Calculations on Cr on Si's site at the Frank partial of interstitial type in Si [Fd-3m] (Burgers vector 1/3⟨111⟩, line along ⟨110⟩, fault plane (111), core structure: 5/7 ring, with every atom fourfold, one defect per 15.4 Å of line) with r2SCAN yield a nearest-neighbor distance of Cr at the dislocation core, charge state 0 of 2.48 angstrom, a Löwdin charge on Cr at the dislocation core in charge state 0 of 0.74 e, a m$_{Hirshfeld}$(Cr) at the dislocation core, q = 0 of 3.54 μ_B, a distance of the lowest-energy site from the dislocation core centre, charge state 0 of 1.7 angstrom and an excess Voronoi volume of its most stable site in the clean dislocation core, for charge state 0 of 5.0 %.